amorphous La2O3 on amorphous SiO2, O atom (bonded to 5 La at 2.35 to 2.96 Å; 4.4 Å into the amorphous La2O3 from the interface) in a stack
functional: hybrid DFT (HSE06)
remark: one small model of the interface
net charge on O from ground-state IAO population analysis: -0.74 e

self-standing CeO2(111) film of 5 cationic layers derived from the bulk Fm-3m fluorite structure, H2O uptake: 5 per 51 Å² per face
functional: r2SCAN+rVV10
remark: not checked against measurements
surface stress f along the 7.67 Å cell axis (f > 0 for tension): 0.41 N/m
transverse surface stress (90° to the 7.67 Å cell axis, tensile > 0): 0.58 N/m
unsigned shear surface stress along the cell's 7.67 Å side: 0.16 N/m

Ti-substituted β-Ga2O3 (C2/m, Ti on Ga sites, Ti/(Ti+Ga) = 4.17 at.%, 1.6×10²¹ cm⁻³), neutral impurity under periodic boundary conditions, site surrounded by 6 O, site-symmetry group m (C_s), cell held at the undoped r2SCAN lattice, without spin-orbit coupling
functional: TASK on r2SCAN geometries
remark: not checked against measurements
magnetic moment per impurity atom: 1 Bohr magnetons
atom-resolved magnetic moment M(Ti): 0.93 Bohr magnetons
magnetic moment on the ligands of Ti: -0.10 Bohr magnetons

Mn in place of one Ir atom 2.2 Å below the stepped Ir(211) surface
functional: BEEF-vdW on rescaled rev-vdW-DF2 geometries
remark: the same calculation in rev-vdW-DF2 missed its lab check on pure metals; its moment differs between functionals, so its structure may too
substitution energy relative to an isolated Mn atom and bulk Ir: -4.23 eV
ΔE_seg (this site minus the equivalent site at 4.6 Å depth): -0.32 eV